First-principles data

[HSE06 on r²SCAN+rVV10 geometries] rs-AlN doped with 18.8 cat.% Ca and compensated by V_N on 6.25% of the N sites, 0 GPa, Al39Ca9N45 quasirandom supercell, single configuration (remark: the same calculation in r2SCAN+rVV10 missed its lab check): energy relative to the wurtzite phase = 265.4 meV per formula unit
[r²SCAN+rVV10] zinc blende Al0.67Sc0.33N doped with Ti on 6.25% of cation sites, charge-compensated by cation vacancies on 2.08% of cation sites, 0 GPa, Al28Sc16Ti3N48 quasirandom supercell, single configuration (remark: not checked against measurements): energy relative to the wurtzite phase = 124.8 meV per formula unit
[DFT (r2SCAN)] Yb-doped zinc-blende AlN (8.33% of cations replaced), 0 GPa, Al44Yb4N48 quasirandom supercell, single configuration (remark: not checked against measurements): energy relative to the wurtzite phase = 60.6 meV per formula unit
[DFT (r2SCAN)] sphalerite-type GaN with Zn and Si occupying 12.5% and 12.5% of the cation sublattice, respectively, 0 GPa, Ga36Zn6Si6N48 quasirandom supercell, single configuration (remark: not checked against measurements): energy relative to the wurtzite phase = -27.3 meV per formula unit
[HSE06 on r²SCAN+rVV10 geometries] rs-GaN with 4.17 cation% Y, 0 GPa, Ga46Y2N48 quasirandom supercell, single configuration (remark: the same calculation in r2SCAN+rVV10 missed its lab check): energy relative to the wurtzite phase = 882.9 meV per formula unit
[DFT (r2SCAN)] sphalerite-type AlN with Mg and Hf occupying 8.33% and 8.33% of the cation sublattice, respectively, 0 GPa, Al40Mg4Hf4N48 quasirandom supercell, single configuration (remark: not checked against measurements): energy relative to the wurtzite phase = 53.8 meV per formula unit
[DFT (LDA)] zinc blende GaN with Sc on 4.17% of the cation sites, stress-free, one quasi-random Ga46Sc2N48 cell (remark: not checked against measurements): energy relative to the wurtzite phase = 15.0 meV per formula unit
[DFT (LDA)] rock salt ZnO with Sr on 16.7% of the cation sites, stress-free, one quasi-random Zn40Sr8O48 cell (remark: the same calculation in r2SCAN+rVV10 missed its lab check): energy relative to the wurtzite phase = 164.8 meV per formula unit
[DFT (LDA)] calcium-doped ZnO, hexagonal BN-like polymorph with planarity enforced, 33.3% cation-site doping, 0 GPa, Zn32Ca16O48 quasirandom supercell, single configuration (remark: not checked against measurements): energy relative to the wurtzite phase = 54.5 meV per formula unit
[DFT (PBEsol)] zinc blende Al0.83Sc0.17N with Gd on 4.17% of the cation sites, stress-free, one quasi-random Al38Sc8Gd2N48 cell (remark: not checked against measurements): energy relative to the wurtzite phase = 76.0 meV per formula unit
[HSE06 on r²SCAN+rVV10 geometries] rs-Al0.75Sc0.25N with 16.7 cation% Gd, 0 GPa, Al28Sc12Gd8N48 quasirandom supercell, single configuration (remark: the same calculation in r2SCAN+rVV10 missed its lab check): energy relative to the wurtzite phase = 210.0 meV per formula unit
[DFT (PBEsol)] rs-GaN with 29.2 cation% Sc, 0 GPa, Ga34Sc14N48 quasirandom supercell, single configuration (remark: the same calculation in r2SCAN+rVV10 missed its lab check): energy relative to the wurtzite phase = 385.7 meV per formula unit